{"formula": "gamma-Co₂SiO₄", "case": "under biaxial strain of +2.4% in the (110) plane, other dimensions fixed", "xc": "r2SCAN", "net spin moment [μ_B/atom]": 0.86}
{"formula": "hexagonal MgHfSi", "sg": "P6₃/mmc, hexagonal", "xc": "r2SCAN+rVV10", "average DOS within approximately ±0.2 eV of the Fermi level [states/eV per atom]": 0.592}
{"formula": "trigonal W₃MoS₄Te₄", "sg": "P3m1, trigonal", "case": "-2% (0001) biaxial strain", "xc": "PBE0", "calculated band-gap energy [eV]": 0.89}
{"formula": "hexagonal InGaSSe", "sg": "P-6m2, hexagonal", "case": "ε_[0001] = -3%, uniaxial", "xc": "PBE+D3(BJ)", "E_strained − E_unstrained [meV atom⁻¹]": 3.060, "stress along the uniaxial loading direction (positive for tension) [GPa]": -1.300}
{"formula": "tetragonal Sr₂HfZrO₆", "sg": "P4/mbm, tetragonal", "xc": "PBE", "remark": "doubtful: it includes the strain energy of another functional's geometry", "ΔEf [eV atom⁻¹]": -3.44}
{"formula": "Al3As2Sb", "sg": "Imm2", "case": "+1.12% shear strain between [100] and [001]", "xc": "PBE", "E_strained − E_unstrained [meV atom⁻¹]": 0.438, "shear stress [GPa]": 0.498}
{"formula": "rhombohedral K₅CuSb₂", "sg": "R-3m, rhombohedral", "case": "-2.4% (0001) biaxial strain", "xc": "vdW-DF-cx", "remark": "doubtful", "hole effective mass mh* harmonically averaged over directions [mₑ]": 1.123}
{"formula": "tetragonal Pt₆CoSi", "sg": "P4/mmm, tetragonal", "case": "pressurized to 1.5 GPa", "xc": "PBE", "net spin moment [μ_B/atom]": 0.42}